## 2H-WS₂ (space group P6₃/mmc), Al dopant on a W site, 12.5% Al
HSE06+D3(BJ) results
computed widest gap near the Fermi level: 0.673 eV
computed gap between filled and empty levels: 0.000 eV
lab value: undoped WS2 (2H, P63/mmc): band gap = 1.35 eV (bulk)

## Sc₅Cu₂ (space group C2/c), neutral missing Cu atom, 28-atom cell, Sc-rich
PBEsol results
formation energy: 0.98 eV

## (110)-oriented Mg₃Pb₄Se₇ surface (space group C2/m), 8.0 Å film
PBEsol results
computed band gap: 1.76 eV

## V₂CrS₆ (space group C2/m), sheet, 1 layer
r2SCAN+D3(BJ) results
work function: 6.01 eV

## (001)-oriented AgBO₂ surface (space group C2/c), 11.4 Å film
r2SCAN results
surface energy: 0.67 J/m²

## Pb2Sn4S3Se3 (space group P2/m), (110) surface, 10.8 Å film
HSE06 results
computed band gap: 0.75 eV

## TaSiTe (space group P4/nmm), Br dopant on a Te site, 1 in 8
optB88-vdW results
density of states within about 0.4 eV of the Fermi level: 0.478 states/eV per atom

## Cd₂HgTe₃ (space group Pmn2₁)
r2SCAN+D3(BJ)-ATM results
computed band gap: 0.53 eV